Calculated properties

YCu2O4 (space group C2/c) | PBEsol+U | electronic permittivity 8.91 | ionic permittivity 6.06 | refractive index 2.98 | birefringence 0.888 | reflectance below the gap 0.248 | electronic polarisability 13.1 Å³ per formula unit
Ca2Ir2Cu (space group Immm) | r2SCAN meta-GGA | electron phonon coupling lambda 0.26 | three lowest branches share of lambda 27 % | superconducting temperature 0.00 K | superconducting temperature anisotropic 0.00 K | Sommerfeld coefficient with phonon enhancement 5.0 mJ/(K² mol of formula units) | states of both spins at Fermi level 0.34 per eV per atom
IrSbS4 (space group C2/m) | r²SCAN+rVV10 | volume 20.9 Å³ per atom
orthorhombic NbO(PO4) | HSE06 hybrid DFT | electronic permittivity 3.52 | refractive index 1.88 | birefringence 0.096 | reflectance below the gap 0.093 | electronic polarisability 11.2 Å³ per formula unit
SrGa2Se4 (space group Cccm) | r²SCAN+rVV10 | energy above hull 5 meV/atom | cohesive energy 3.92 eV/atom | density 4.85 g/cm³
BiSb7Te12 (space group C2/m), n-type carriers | r²SCAN + SOC (remark: The undoped crystal's own electrons and holes change the coefficient by 10 μV/K or more up to 10¹⁸ per cm³ at 300 K, up to 10¹⁹ at 600 K and up to 10²⁰ at 900 K, and the second set's often at heavier doping and lower temperature too. Those values, of which some even have their sign reversed, hang on the gap, and on giving electrons and holes the same relaxation time. r2SCAN usually makes a gap too narrow. In the DFT code and without spin-orbit coupling, HSE06 gives these bands a gap of 0.48 eV) | Seebeck coefficient at 600 K (doping 1e+18 per cm³) 38 μV/K | Seebeck coefficient at 600 K (doping 1e+19 per cm³) -69 μV/K | Seebeck coefficient at 600 K (doping 1e+20 per cm³) -105 μV/K | Seebeck coefficient at 600 K (doping 1e+21 per cm³) -37 μV/K
Ce3(BO3)2Cl3 (space group P6_3/m) | r²SCAN+U | nearest neighbours (B–O) 1.37 Å | nearest neighbours (Ce–O) 2.43 Å | nearest neighbours (Ce–Cl) 2.90 Å
Ag2HgSiS4 (space group Pmn21) | r2SCAN meta-GGA | elastic constant (C44) 12.8 GPa | elastic constant (C55) 14.8 GPa | elastic constant (C66) 13.4 GPa
orthorhombic ZnSnN2 (space group Pna2_1) | r2SCAN meta-GGA | mean longitudinal polar phonon 74 meV
SrCaMgAsP (space group Cmc21) | r²SCAN+rVV10 | vibrational free energy (50 K) 33 meV/atom | vibrational free energy (100 K) 30 meV/atom | vibrational free energy (200 K) 12 meV/atom | vibrational free energy (298 K) -16 meV/atom | vibrational free energy (600 K) -145 meV/atom | vibrational free energy (1000 K) -375 meV/atom
Sr2Mn2SnO8 (space group C2/m) | r²SCAN+U | vibrational free energy (50 K) 67 meV/atom | vibrational free energy (100 K) 66 meV/atom | vibrational free energy (200 K) 58 meV/atom | vibrational free energy (298 K) 43 meV/atom | vibrational free energy (600 K) -40 meV/atom | vibrational free energy (1000 K) -206 meV/atom
PtSeO3 (space group P2_1/m) | r²SCAN + SOC | undoped carriers of each sign (900 K) 5.4e+15 per cm³
La2TeO6 (space group P2_12_12_1) | r2SCAN meta-GGA | highest mode slope 6.0 cm-1/GPa | highest mode Gruneisen parameter 0.95 | least Gruneisen parameter of modes from 50 cm-1 -0.7 | bulk modulus 115 GPa
Ca2Pt3CuSi4 (space group P-4m2) | r2SCAN meta-GGA | plasma energy 4.9 eV | root mean square Fermi speed 0.65 ×10⁶ m/s | coupling weighted logarithmic mean phonon energy 12 meV | coupling weighted root mean square phonon energy 20 meV | lambda times mean square phonon energy 220 meV² | phonon energy below which half of lambda lies 10 meV
CaAl12Si4O27 (space group P-3), at 600 kelvin | r2SCAN meta-GGA | frequency below which heat is carried (50%) 108 cm-1 | frequency below which heat is carried (90%) 384 cm-1
Th2N2Te (space group I4/mmm), at 300 kelvin | r2SCAN meta-GGA | lattice thermal conductivity within one 100 nm grain (a) 11 W/(m K) | lattice thermal conductivity within one 100 nm grain (b) 11 W/(m K) | lattice thermal conductivity within one 100 nm grain (c) 1.8 W/(m K)
DyRu2Ge2 (space group I4/mmm) | r2SCAN meta-GGA | highest phonon frequency 297 cm-1 | mean phonon frequency 174 cm-1 | Debye temperature of the mean phonon frequency 334 K | widest phonon gap 0 cm-1 | zero point energy 32.4 meV/atom | isochoric specific heat at 298 K 0.228 J/(g K)
KCdCl3 (space group Pnma) | r²SCAN+rVV10 | rms displacement along one axis at 0 K (K) 0.067 Å | rms displacement along one axis at 0 K (Cd) 0.046 Å | rms displacement along one axis at 0 K (Cl) 0.061 Å
NaBa3BiO6 (space group R-3c) | r2SCAN meta-GGA | rms displacement along one axis at 0 K (Na) 0.065 Å | rms displacement along one axis at 0 K (Ba) 0.036 Å | rms displacement along one axis at 0 K (Bi) 0.027 Å | rms displacement along one axis at 0 K (O) 0.063 Å
Al2CTe (space group I-42d) | r2SCAN meta-GGA | vibrational free energy (50 K) 61 meV/atom | vibrational free energy (100 K) 59 meV/atom | vibrational free energy (200 K) 49 meV/atom | vibrational free energy (298 K) 30 meV/atom | vibrational free energy (600 K) -65 meV/atom | vibrational free energy (1000 K) -246 meV/atom
K2InMoF6 (space group Pmmn) | r²SCAN+U+rVV10 | energy above hull 99 meV/atom | density 3.46 g/cm³
Ruddlesden-Popper Ba4Zr3S10 (space group I4/mmm) | HSE06 + SOC | undoped carriers of each sign (600 K) 1.3e+15 per cm³ | undoped carriers of each sign (900 K) 1e+17 per cm³
CoFeO(PO4) (space group Pnma), at 600 K | r²SCAN+U | median free path (heat carriers) 8.6 nm | median speed (heat carriers) 3.3 km/s | median lifetime (heat carriers) 2.4 ps
Ca3Sn2O7 (space group Cmc2_1), at 300 kelvin | r2SCAN meta-GGA | lattice thermal conductivity (a) 4.1 W/(m K) | lattice thermal conductivity (b) 4.9 W/(m K) | lattice thermal conductivity (c) 5.3 W/(m K)